Computed values

LaMnNiC2 in I-4m2 by r²SCAN → electric field gradient V_zz at La -18.0 ×10²¹ V/m², La-site field-gradient asymmetry parameter 0.00, unsigned quadrupole coupling constant (QCC) of La 89.5 MHz, highest La NQR frequency 19.2 MHz, electric field gradient V_zz at Mn 1.71 ×10²¹ V/m², Mn-site field-gradient asymmetry parameter 0.00
Ca2IrZn3 in P63/mmc by r²SCAN → imaginary part of the interband dielectric function at 0.5 eV 51, imaginary part of the interband dielectric function at 0.75 eV 43, imaginary part of the interband dielectric function at 1 eV 41, imaginary part of the interband dielectric function at 1.25 eV 34, imaginary part of the interband dielectric function at 1.5 eV 18, imaginary part of the interband dielectric function at 2 eV 12
Zr2Si in P-62m by r²SCAN → real part of the dielectric function at 633 nm -6.8, imaginary permittivity ε″ at 633 nm 27
Ti4SnC2Te in P-6m2 by r²SCAN → worst-axis ρ_0λ 48.2 ×10⁻¹⁶ Ω m²
V6AuSn in Amm2 by r²SCAN → worst-axis ρ_0λ 36.2 ×10⁻¹⁶ Ω m²
Y3Fe2Al3O12 in Ia-3d by r²SCAN+U → unsigned quadrupole coupling constant (QCC) of Al 5.72 MHz, highest Al NQR frequency 1.72 MHz, electric field gradient V_zz at O 2.68 ×10²¹ V/m², O-site field-gradient asymmetry parameter 0.84, unsigned quadrupole coupling constant (QCC) of O 1.66 MHz, highest O NQR frequency 0.451 MHz
Ni5Zn2B2 in Cmce by r²SCAN → average Bader volume per Ni atom 10.5 Å^3, average Bader volume per Zn atom 12.8 Å^3, average Bader volume per B atom 6.7 Å^3
V(PO4)Cl in C2/c by r²SCAN+U → hole effective mass m_h* at 12° to the [10−1] axis 4.9 mₑ, hole effective mass along [010] 5.3 mₑ, hole effective mass m_h* at 14° to the [101] axis 17 mₑ
Sc2TiCu in P4/mmm by r²SCAN → Néel temperature 426 K, mean-field transition temperature T_MF 616 K, Curie–Weiss temperature -356 K, magnon energy bandwidth 182 meV
Ag2Au8Sb in P4/mmm by r²SCAN → number of electrons in occupied 4d states per Ag atom 9.9, occupied Ag 4d band centre relative to E_F -4.57 eV, number of electrons in occupied 5d states per Au atom 9.8, occupied Au 5d band centre relative to E_F -4.33 eV, number of electrons in occupied 5s states per Sb atom 1.9, occupied Sb 5s band centre relative to E_F -9.42 eV
RbLiMnBr4 in P21/m by r²SCAN+U+rVV10 → largest magnetic moment from the spin density integrated over an atomic sphere 4.41 Bohr magnetons
Tl2SrPu3O12 in P-1 by r²SCAN+U → magnetization M 0.11 μ_B/atom
Na2ScReO6 in R-3 by r²SCAN shifted to the HSE06 gap → long-wavelength index of refraction 2.30, high-frequency relative permittivity 5.30, real refractive index (589 nm) 2.47, Δn(λ → ∞) 0.019, birefringence at 589 nm 0.033, V_d 9.5
Y2Rh2Ir3B4 in Fmmm by r²SCAN → unsigned quadrupole coupling constant (QCC) of B 1.06 MHz, highest B NQR frequency 0.581 MHz
KTiI3 in P1 by r²SCAN+U+rVV10 → electron effective mass along [100] 18 mₑ
BaLa2Co3O9 in P-3 by HSE06 → calculated E_gap 0.00 eV